Simulation summary

We ran optB88-vdW//rev-vdW-DF2 on SiH₂I₂* on Si-terminated TaSi₂(101̄2) precovered with 11.8 Si*/nm² (simulation cell of 1.53 nm² in the surface plane) (remark: the same calculation in rev-vdW-DF2 missed its lab check on clean surfaces; an adsorbed state may be short-lived; it may split as it lands; it binds differently on the clean surface) and found that its coverage-induced change in adsorption energy from the clean surface (positive if weaker) is 0.32 eV.
When AlH(CH₃)₂ adsorbed on the Al/Sc-terminated (111) surface of Al₃Sc at an acetylacetonate precoverage of 2.5 nm⁻² (2.03 nm² cell, acac: acetylacetonate) is calculated with rev-vdW-DF2 (remark: this method missed its lab check on clean surfaces; an adsorbed state may be short-lived; the clean surface's cell may differ in width), the coverage-induced change in adsorption energy from the clean surface (positive if weaker) is 0.25 eV.
We ran r2SCAN+rVV10//rev-vdW-DF2 on Cl-precovered Rh(211) (5.6 Cl per nm²) with adsorbed H₂ (simulation cell of 1.07 nm² in the surface plane) (remark: the same calculation in rev-vdW-DF2 missed its lab check on clean surfaces; it may split as it lands; the slab's lower magnetic state isn't used) and found that its coverage-induced change in adsorption energy from the clean surface (positive if weaker) is 0.31 eV.
When AlI3 adsorbed on Al-terminated θ-CuAl2(001) precovered with 8.2 Cl per nm² (1.46 nm² cell) is calculated with optB88-vdW//rev-vdW-DF2 (remark: the same calculation in rev-vdW-DF2 missed its lab check on clean surfaces; the surface itself rearranges; the layer rearranges into a higher form than its reference, and a lower one may exist; an adsorbed state may be short-lived; it binds differently on the clean surface), the coverage-induced change in adsorption energy from the clean surface (positive if weaker) is 1.01 eV.
When MoO₂Br₂ on Si-terminated Mo₃Si(110) with a preadsorbed CH₃ density of 7.4 × 10¹⁴ cm⁻² (simulation cell of 1.35 nm² in the surface plane) is calculated with optB88-vdW//rev-vdW-DF2 (remark: the same calculation in rev-vdW-DF2 missed its lab check on clean surfaces; the surface itself rearranges; the layer rearranges into a higher form than its reference, and a lower one may exist; it may split as it lands; the layer has a lower arrangement that the search missed), the coverage-induced change in adsorption energy from the clean surface (positive if weaker) is 3.06 eV.
We ran RPBE//rev-vdW-DF2 on Si-precovered Mo(321) (5.4 Si per nm²) with adsorbed MoCl₄ (simulation cell of 1.11 nm² in the surface plane) (remark: the same calculation in rev-vdW-DF2 missed its lab check on clean surfaces; it may split as it lands; an adsorbed state may be short-lived) and found that its coverage-induced change in adsorption energy from the clean surface (positive if weaker) is 1.98 eV.
We ran rev-vdW-DF2 on SiH₃SiH₂ adsorbed on Co/Si-terminated CoSi(100) precovered with 1.9 ethylcyclopentadienyl groups per square nanometre (simulation cell of 1.56 nm² in the surface plane) (remark: this method missed its lab check on clean surfaces; the clean surface's cell may differ in width) and found that its coverage-induced change in adsorption energy from the clean surface (positive if weaker) is -0.02 eV.
When adsorbed COOH on Ru(101̄5) bearing 1.2 preadsorbed 2,4-dimethylpentadienyl (dmpd) groups per nm² (1.69 nm² cell, dmpd: 2,4-dimethylpentadienyl) is calculated with rev-vdW-DF2 (remark: this method missed its lab check on clean surfaces; the clean surface's cell may differ in width), the coverage-induced change in adsorption energy from the clean surface (positive if weaker) is 0.05 eV.
We ran optB88-vdW//rev-vdW-DF2 on SiH₂Cl₂ on Si-terminated C54 TiSi₂(111) with a preadsorbed iodine density of 5.9 × 10¹⁴ atoms/cm² (simulation cell of 1.36 nm² in the surface plane) (remark: the same calculation in rev-vdW-DF2 missed its lab check on clean surfaces; the surface itself rearranges; the layer rearranges into a lower form than its reference; an adsorbed state may be short-lived; it binds differently on the clean surface) and found that its coverage-induced change in adsorption energy from the clean surface (positive if weaker) is -0.10 eV.
When SiH₂I₂ on Si-terminated IrSi(011) (cell axes b < a < c) pre-covered with 8.9 Cl/nm² (simulation cell of 1.57 nm² in the surface plane) is calculated with optB88-vdW//rev-vdW-DF2 (remark: the same calculation in rev-vdW-DF2 missed its lab check on clean surfaces; it may split as it lands; an adsorbed state may be short-lived; it binds differently on the clean surface), the coverage-induced change in adsorption energy from the clean surface (positive if weaker) is 0.21 eV.
We ran r2SCAN+rVV10//rev-vdW-DF2 on CH₃OH(ads) on Ir(211) with an initial EtCp coverage of 1.6 per nm² (simulation cell of 1.82 nm² in the surface plane) (remark: the same calculation in rev-vdW-DF2 missed its lab check on clean surfaces; the clean surface's cell may differ in width) and found that its coverage-induced change in adsorption energy from the clean surface (positive if weaker) is 0.17 eV.
We ran RPBE//rev-vdW-DF2 on TiBr4 adsorbed on Al-terminated γ-TiAl(110) precovered with 3.7 CH3CH(CH2)CH3 per nm² (1.37 nm² cell) (remark: the same calculation in rev-vdW-DF2 missed its lab check on clean surfaces; the surface itself rearranges; may include the slab's own magnetism; the program warned about an electronic state; an adsorbed state may be short-lived; may include a further rebuilding of the surface; it binds differently on the clean surface) and found that its coverage-induced change in adsorption energy from the clean surface (positive if weaker) is 1.32 eV.